LaNiZr2N4 (Cmcm) | r2SCAN | energy of formation: -1.50 eV per atom
Fe4BaSb2O12 (I4/m), Sb-121 Mossbauer data | r2SCAN | isomer shift against InSb (Sb): 7.80 mm/s | quadrupole coupling (Sb): -2.04 mm/s | field gradient Vzz (Sb): 4.65 ×10²¹ V/m² | field gradient's asymmetry (Sb): 0.26
Sn2NiTa6 (P-62m) | r2SCAN | wavelength (dip in reflectance): 600 nm | reflectance (dip in reflectance): 51 %
MgTl6I2Br6 (Fm-3m) | r²SCAN+rVV10 | energy above hull: 78 meV/atom | cohesive energy: 2.82 eV/atom | density: 5.58 g/cm³ | formation energy with spin-orbit coupling: -0.904 eV/atom
AlCu2 (I4/mmm) | r2SCAN | shear modulus: 48.4 GPa | Young's modulus: 131 GPa | Poisson ratio: 0.35 | density: 6.93 g/cm³ | hydrostatic bulk modulus: 148 GPa | universal anisotropy index: 18
MnMg4Se5 (I-4) | r²SCAN+rVV10 | electrons per atom (filled shells, Mn 3d): 5.3 | band centre from the valence band top (filled shells, Mn 3d): -2.22 eV | electrons per atom (filled shells, Se 4p): 5.4 | band centre from the valence band top (filled shells, Se 4p): -1.94 eV
C22H24N2O18 (P-1) | HSE06 | calculated least direct gap: 4.15 eV | calculated band gap with spin-orbit coupling: 4.15 eV
Rh2ScSi2 (I4/mmm) | r2SCAN | bulk modulus: 177 GPa
Pa2Br8F (Immm) | r²SCAN+rVV10 | states at the Fermi level per eV per atom of its element (Pa 6d): 0.005 | states at the Fermi level per eV per atom of its element (Pa 5f): 5.53 | states at the Fermi level per eV per atom of its element (Br 4p): 0.007 | states at the Fermi level per eV per atom of its element (F 2p): 0.00
Pt3BaGeSi (Cmcm) | r2SCAN | reflectance (450 nm): 46 % | reflectance (550 nm): 40 % | reflectance (633 nm): 44 % | reflectance (650 nm): 45 %
YFe2BC (Cmcm) | r2SCAN | energy of formation: -0.27 eV per atom
C10H11Cl4GaN2 (Cmc21) | r²SCAN+rVV10 | electron mass (along b): 27 m_e | electron mass (along a): 34 m_e
La2FeN3 (Immm) | HSE06 | calculated least direct gap: 1.13 eV
BaAgZnF6 (C2) | HSE06 | calculated band gap: 2.89 eV
Ga3InLa2 (Fmmm) | r2SCAN | volume: 25.4 Å³ per atom
Bi2PrO4Cl (P4/mmm) | r²SCAN shifted to the HSE06 gap (remark: 4f levels left out) | calculated onset above band gap: 0.63 eV | onset of direct absorption at 10 per μm: 4.20 eV | direct absorption at 589 nm: 0.00 per μm | efficiency of an ideal solar cell 0.5 μm thick by direct absorption: 5.1 %